Simulation summary

Calculations on carbon at the nitrogen position in SrBe2N2 (No. 140) with r2SCAN with HSE06 band edges yield a zero-phonon line (ZPL) for hole capture at q = -1 of 1.98 eV, a relaxation energy E_rel (hole capture, initial charge -1) of 0.89 eV, an average phonon energy ⟨ħω⟩ for hole trapping at a defect of charge -1 of 59 meV, a lower bound on the Huang–Rhys factor S for hole capture in charge state -1 of 15.1, a classical NMP hole-capture barrier (initial charge state -1) of 0.34 eV and a luminescence band maximum for radiative capture of a hole by the defect with charge -1 of 1.10 eV.
With r2SCAN with HSE06 band edges, we obtain for a gallium-site vacancy in gallium vanadate (No. 63) (remark: further charges may be stable) a zero-phonon line (ZPL) for electron capture at q = -2 of 3.02 eV, an E_rel (e⁻ capture at q = -2) of 1.13 eV, an average phonon energy for electron capture in charge state -2 of 83 meV, a S (Huang–Rhys, lower bound) for e⁻ capture at q = -2 of 13.6, a classical ΔEb for nonradiative electron capture at charge -2 of 0.78 eV and a luminescence band maximum for radiative capture of an electron by the defect with charge -2 of 1.88 eV.